Formula, Space group, Case, Functional, Remark, Result
Ca2ZrPbO6, C2/m, -, SevenNet-l3i5 (machine-learned potential), -, bulk modulus 132 GPa
Gd₃GaO, Pm3̄m, -, MACE-MPA-0 (machine-learned potential), -, longitudinal speed of sound in a polycrystal 4.142 km/s; transverse speed of sound in a polycrystal 2.233 km/s; elastic Debye temperature 264.7 K
Ca2Rh2SiGeN2, P21/m, 2 + 2 superlattice, HSE06, -, formation energy -1.0 eV/atom
Zn₂C₃, C2/m, -, vdW-DF2, doubtful: this method may have relaxed the cell to another structure than the given one, volume 13 Å³/atom
Sr₂Zn₂In₄SnPb, P4mm, (1+1) SL, PBEsol, -, calculated band gap 0.0 eV
MoAsP, Pca2₁, (2+2) SL, HSE06, -, calculated band gap 0.0 eV
TiMnCo₄Sn₂, P4/nmm, (2+2) SL, PET-OMat-S (machine-learned potential), -, formation energy -0.2 eV/atom
Ti₂AlInN, P2/m, (1+1) SL, r²SCAN, -, volume 15 Å³/atom
Ba₂PtCuBiSb, P3m1, (2+2) SL, PBEsol, -, volume 29 Å³/atom
Co4NiPt, P21/m, 4 + 4 superlattice, PBEsol, -, formation energy 0.0 eV/atom
ScInAl2Sb4, P3m1, 1 + 1 superlattice, SevenNet-0 (machine-learned potential), -, volume 29 Å³/atom
CuAl2-type dimolybdenum boride, -, -, PBEsol+DMFT, -, largest lasting moment of a d shell in the paramagnet 0.103 μB; largest instantaneous moment of a d shell 1.735 μB; mass enhancement of the quasiparticles 1.097